Simulation summary

Crystal; Symmetry; Theory; Maximum integrated spin magnetization within an atomic sphere [μB]
AgNi(SO₄)₂; C2/m, no. 12; r²SCAN+U; 1.73